Calculated properties

According to HSE06, Zn on Si's site near the interface of amorphous SiO2 on amorphous InGaZnO4 (5.3 Å into the amorphous SiO2 from interface 1, at a site bonded to 4 O) (remark: one site in one model; involves a charge at which the stack's own anions bond to each other; this method missed its lab check) has a defect level (0/-2) above E<sub>V</sub> of a-InGaZnO<sub>4</sub> of 2.53 eV, a trap level (0/-2) below E<sub>C</sub> of a-InGaZnO<sub>4</sub> of 0.10 eV, a defect level (0/-2) above E<sub>V</sub> of a-SiO<sub>2</sub> of 3.25 eV and a trap level (0/-2) below E<sub>C</sub> of a-SiO<sub>2</sub> of 4.22 eV. According to HSE06, Zn replacing Hf near the interface of an amorphous HfO<sub>2</sub> layer on amorphous InGaZnO<sub>4</sub> (site in the amorphous HfO<sub>2</sub> film, 0.5 Å off interface 2, CN = 8 (O)) (remark: one site in one model; a metastable level; this method missed its lab check) has a defect level (-1/-2) above E<sub>V</sub> of a-InGaZnO<sub>4</sub> of 1.78 eV, a trap level (-1/-2) below E<sub>C</sub> of a-InGaZnO<sub>4</sub> of 0.84 eV, a defect level (-1/-2) above E<sub>V</sub> of a-HfO<sub>2</sub> of 1.27 eV and a trap level (-1/-2) below E<sub>C</sub> of a-HfO<sub>2</sub> of 4.29 eV. At the r2SCAN level, N on O's site near the interface of amorphous Al2O3 on amorphous InGaZnO4 (1.8 Å into the amorphous InGaZnO4 from interface 2, at a site bonded to 2 In + 2 Zn) (remark: one site in one model; a metastable level in HSE06; the glass itself may hold the carrier; includes a wider rearrangement of the stack; not converged with the cell's size; the same calculation in HSE06 missed its lab check) shows a defect level (+2/+1) above E<sub>V</sub> of a-InGaZnO<sub>4</sub> of 0.66 eV.